Task: estimate the TPSS result for neutral V_Rh in tetragonal intermetallic MgZr2Rh [P4mm] (supercell of 32 atoms).
Answer: D(E) averaged from about 0.4 eV below to about 0.4 eV above EF 0.645 states/eV per atom

Q: What does DFT (PBEsol) give for ScPdAuAg [I-4m2]?
A: The D(E) averaged from about 0.4 eV below to about 0.4 eV above EF is 0.374 states/eV per atom.

Q: What does r²SCAN+D3(BJ) give for hexagonal zirconium indium nitride Zr2InN [P6_3/mmc]?
A: The D(E) averaged from about 0.4 eV below to about 0.4 eV above EF is 0.385 states/eV per atom.

Q: What does BEEF-vdW give for 4Hb-TaSe2 [P63/mmc]?
A: The D(E) averaged from about 0.4 eV below to about 0.4 eV above EF is 0.554 states/eV per atom.